## NiAl (nickel monoaluminide) (Pm-3m, no. 221), Ar bound to the Al vacancy, Ar coordinated by 8 Ni and 6 Al
r2SCAN results
remark: not checked against measurements; the small cell strains the interstitial, raising its energy; the lone vacancy reconstructs, with one Ni atom moved from its own site to a site of Al
binding energy of interstitial Ar to the vacancy (positive if they attract, without zero-point energy): 5.54 eV
binding energy of interstitial Ar to the vacancy (positive if they attract, with zero-point energy): 5.56 eV

## Al3Sc (scandium trialuminide) (Pm-3m, no. 221), Ar bound to the Al vacancy, Ar coordinated by 4 Sc and 8 Al
r2SCAN+rVV10 on rescaled r2SCAN geometries results
remark: not checked against measurements; the small cell strains the interstitial, raising its energy
binding energy of interstitial Ar to the vacancy (positive if they attract, without zero-point energy): 3.80 eV
binding energy of interstitial Ar to the vacancy (positive if they attract, with zero-point energy from r2SCAN): 3.80 eV